DFT results

- Be-Zr co-doped wurtzite GaN with 25% Be and 25% Zr on the cation sites, zero stress, one Ga24Be12Zr12N48 special quasirandom structure (SQS): r²SCAN+rVV10 (remark: not checked against measurements) static dielectric constant perpendicular to c at fixed strain 12.81, ε_zz (static, z ∥ c) at constant strain 19.20